Simulation summary

Q: What does r2SCAN give for an In-on-Mg substitution (In_{Mg}) (11-fold site) in hexagonal BaMg₆Ag₄ in P-6m2, No. 187 (1/18 substitution)?
A: The electronic density of states near the Fermi level (within about 0.4 eV) is 0.500 states/eV per atom.

Task: estimate the r2SCAN result for a (0 1 0) slab of monoclinic Zr₃C₂O in C2/m, No. 12 (14.7 Å thick layer).
Answer: calculated energy gap 0.00 eV

Q: What does SG4 give for Sc4CSe3 in Cmmm?
A: The electronic density of states near the Fermi level (within about 0.4 eV) is 0.350 states/eV per atom.

Task: estimate the MS0 result for orthorhombic SrIn₂Bi in Pmmn, No. 59 (remark: doubtful: it includes the strain energy of another functional's geometry).
Answer: heat of formation -0.37 eV/atom